Calculated properties

Compound  Symmetry  System  Theory  Remark  Formation enthalpy [eV]
Mo2S2SeTe  P-6m2  neutral Te-on-S antisite (site 1 of 2), 36-atom cell, from the pure elements  r2SCAN+rVV10  -  1.07
NbW4MoC6  P-6m2  neutral Mo-on-W antisite (site 2 of 2), 48-atom cell, from the pure elements  SG4  doubtful: it includes the strain energy of another functional's geometry  0.03
AgPt2Se4  P2/m  neutral Pt-on-Ag antisite, 28-atom simulation cell, with respect to the elemental phases  PET-OMat-S (machine-learned potential)  -  0.54
VTi3C2  P6_3/mmc  neutral N interstitial defect, 48-atom simulation cell, with respect to the elemental phases  DFT (LDA)  doubtful: it includes the strain energy of another functional's geometry  -5.18